We ran hybrid DFT (HSE06) on Fe2Si (11-20) in P-3m1 (5.8-Å-thick slab) (remark: doubtful) and found that its work function Φ is 4.53 eV.